Simulation summary

crystal; space group; system; theory; surface formation energy [J m-2]
V2MnSi6(201) surface; C222, No. 21; -; r2SCAN meta-GGA; 1.91
La3Mn2Sb3O14(01-12) surface; R-3m, No. 166; -; r2SCAN meta-GGA; 1.15
Ti4SiN3(20-23) surface; P6_3/mmc, No. 194; -; DFT (PBEsol); 2.10
digallium pentatelluride(121) surface; I4/m, No. 87; -; r2SCAN+rVV10; 0.38
byströmite (magnesium antimonate); -; (101)-oriented surface; r2SCAN meta-GGA; 1.60
phosphorus(221) surface; C2/m, No. 12; -; r2SCAN+rVV10; 0.15
Zr5Co4Ni(101) surface; P4/mmm, No. 123; -; r2SCAN meta-GGA; 2.32
pyrophosphoryl fluoride(100) surface; Pcca, No. 54; -; r2SCAN+rVV10; 0.10